When Sr2CdO3 (space group I4/mmm) is calculated with DFT (r2SCAN), the lattice constant a is 3.584 Å, the c-axis lattice parameter is 14.88 Å, the density is 5.835 g/cm^3 and the mean nearest-neighbour distance is 2.387 Å.